- amorphous InGaZnO4 (cooled at 3 K/ps), Zn atom (bonded to 4 O; 2.67 Å from the defect) at an O vacancy holding one H (charge -1; as H on metal; the missing O was bonded to 1 Ga and 2 Zn; nearest metals Ga at 1.8 Å, Zn at 2.0 Å, Zn at 2.7 Å, Ga at 3.0 Å and Ga at 3.3 Å): r²SCAN (remark: not checked against measurements; a learned potential made the glass; metals trap two of the electrons, and in HSE06 such forms are almost never as stable as charge +1; includes a lasting rearrangement of the glass; without the cell's charged background, about 0.2 eV higher per unit of positive charge; with the core hole its sign may differ) initial-state Zn 1s binding energy relative to the average for zinc in the defect-free film 0.55 eV, change in the atom's initial-state Zn 1s binding energy on introducing the defect 0.49 eV